Calculated properties

Crystal & Space group & Functional & Magnetization M [μ_B/atom] \\
\hline
CsGaAlTaO6 & I41/a & HSE06 hybrid DFT & 0.00 \\
Si7P8 & C2/m & HSEsol & 0.00 \\
CoCu4O12Ta3 & R3, rhombohedral & r2SCAN+U & 0.00 \\
SiTe2 & Ibam, orthorhombic & HSE06 hybrid DFT & 0.00 \\
HfTe5 & Cmcm & r2SCAN meta-GGA & 0.00 \\
C6Hf4Ta5 & Cm, monoclinic & r2SCAN meta-GGA & 0.00 \\
B17Mg3N14 & P-6m2, hexagonal & r2SCAN meta-GGA & 0.00 \\
GeMgO3 ilmenite & - & HSE06 hybrid DFT & 0.00 \\